First-principles data

Compound  Space group  System  Method  Result
NiCu₂Zn  P4/mmm  +3% uniaxial strain along [001], other dimensions held  GGA-PBE  near-Fermi-level density of states (DOS, window half-width ≈ 0.2 eV) 0.313 states/eV per atom; ΔE vs. the undeformed cell 6.380 meV atom⁻¹; longitudinal stress in uniaxial tension (+) or compression (−) 5.468 GPa
Cs₂HgPBr₆  P4/mmm  -  r²SCAN  near-Fermi-level density of states (DOS, window half-width ≈ 0.2 eV) 0.118 states/eV per atom
Ir₂Pt₂GeSi₃  Pm  +3% uniaxial strain along [100], other dimensions held  vdW-DF  near-Fermi-level density of states (DOS, window half-width ≈ 0.2 eV) 0.200 states/eV per atom
Pb₂ZrNbO₆  R3m  -  GGA-PBE  near-Fermi-level density of states (DOS, window half-width ≈ 0.2 eV) 0.391 states/eV per atom; energy difference ΔE with respect to the Fm-3m phase -5.93 meV atom⁻¹